Calculated properties

## Pt5RhY6 (space group No. 71)
r²SCAN results
ρλ product along the least favorable axis: 12.6 ×10⁻¹⁶ Ω m²

## BaBeAsH (space group P4/nmm)
HSE results
calculated lowest direct bandgap: 1.54 eV
calculated band gap including spin-orbit coupling: 1.40 eV
calculated smallest direct gap including spin–orbit coupling (SOC): 1.42 eV